Calculated properties

According to r²SCAN, Ru2MnSb (Fm-3m) has a bulk modulus K of 211 GPa.
According to r²SCAN, La3YSn2 (Ibam) has a bulk modulus K of 48 GPa.
At the r²SCAN level, Ag$_{2}$ZrIn (Fm-3m) shows a bulk modulus K of 115 GPa.
According to r²SCAN, Ta$_{4}$Nb (I4/m) has a bulk modulus K of 198 GPa.
At the r²SCAN level, La$_{2}$ScAlO$_{6}$ (P2$_{1}$/c) shows a bulk modulus K of 178 GPa.
At the r²SCAN level, Sr2Al3 (Fdd2) shows a bulk modulus K of 39 GPa.
At the r²SCAN level, La5Ru3Ga2 (I213) shows a bulk modulus K of 75 GPa.
According to r2SCAN+U, quadruple perovskite LuCu$_{3}$Fe$_{4}$O$_{12}$ has a bulk modulus K of 213 GPa.
At the r²SCAN level, zinc tantalate (ZnTa$_{2}$O$_{6}$) (Pbcn) shows a bulk modulus K of 182 GPa.
At the r2SCAN+U level, Mg$_{30}$CoAlO$_{32}$ (P4/mmm) shows a bulk modulus K of 168 GPa.
At the r²SCAN level, MgRh2Si (P4/mmm) shows a bulk modulus K of 155 GPa.
At the r2SCAN+rVV10 level, In2Ta3Cl9 (C2/m) shows a bulk modulus K of 21 GPa.
According to r²SCAN, Ba$_{2}$SrAl$_{2}$Si$_{2}$ (Immm) has a bulk modulus K of 37 GPa.
At the r²SCAN level, TaNb14Ru (P4/mmm) shows a bulk modulus K of 185 GPa.
At the r²SCAN level, EuAuAl (Pnma) shows a bulk modulus K of 72 GPa.
According to r²SCAN, Y$_{5}$Ge$_{3}$ (P6$_{3}$/mcm) has a bulk modulus K of 74 GPa.
According to r²SCAN, YTa$_{2}$Ge$_{2}$ (I4/mmm) has a bulk modulus K of 139 GPa.
At the r2SCAN+rVV10 level, C14H12CdN8S2 (P-1) shows a bulk modulus K of 17 GPa.
According to r²SCAN, KBaSbO4 (I4mm) has a bulk modulus K of 96 GPa.
According to r2SCAN+U, SrCoSeO$_{6}$ (C2) has a bulk modulus K of 120 GPa.
At the r2SCAN+rVV10 level, LiClO$_{4}$·3H$_{2}$O (P6$_{3}$mc) shows a bulk modulus K of 27 GPa.
According to r2SCAN+rVV10, C₁₄H₆AgN₇O₃ (No. 8) has a bulk modulus K of 15 GPa.
At the r2SCAN+rVV10 level, cesium tetrathiotungstate (Cs$_{2}$WS$_{4}$) (Pnma) shows a bulk modulus K of 17 GPa.
At the r²SCAN level, Ru2ZrGa (Fm-3m) shows a bulk modulus K of 205 GPa.
At the r²SCAN level, Ba$_{2}$Zn$_{2}$B$_{6}$O$_{13}$ (P-1) shows a bulk modulus K of 63 GPa.
According to r²SCAN, Zr$_{5}$Mn$_{4}$Ni (P4/mmm) has a bulk modulus K of 92 GPa.
According to r²SCAN, Li2Ti3O7 (P21/m) has a bulk modulus K of 103 GPa.
At the r²SCAN level, Ni$_{2}$FeS$_{4}$ (Fd-3m) shows a bulk modulus K of 89 GPa.
At the r²SCAN level, La$_{2}$Ag$_{3}$Al (Cm) shows a bulk modulus K of 63 GPa.
According to r²SCAN, Zr2MoCu (P4/mmm) has a bulk modulus K of 132 GPa.
According to r2SCAN+rVV10, C$_{30}$H$_{30}$Gd$_{2}$N$_{2}$O$_{16}$ (P-1) has a bulk modulus K of 24 GPa.
At the r2SCAN+rVV10 level, Sb8Te9 (R-3m) shows a bulk modulus K of 33 GPa.